LDA on r2SCAN+rVV10 geometries run on a free-standing (111) film of 10 cation layers cut from polar orthorhombic (Pca21) Hf0.5Zr0.5O2, polar axis c, Hf and Zr in alternate planes, bare (remark: not checked against measurements; includes the effect of the field from its faces' net charge) finished: excess energy per surface area (mean of both faces, relative to the crystal) = 1.744 J/m², energy relative to the bulk monoclinic (P21/c) phase = 290.4 meV per cation
binary-encounter-Bethe (BEB) theory on G0W0 levels//ωB97X-D3(BJ) run on gaseous CI3, name: triiodomethyl radical (remark: not checked against measurements) finished: total electron-impact ionization cross section at 50 eV = 18.7 Å², total electron-impact ionization cross section at 70 eV = 18.3 Å², total electron-impact ionization cross section at 100 eV = 16.7 Å², total electron-impact ionization cross section at 200 eV = 12.1 Å², total electron-impact ionization cross section at 500 eV = 6.62 Å², total electron-impact ionization cross section at 1000 eV = 3.90 Å²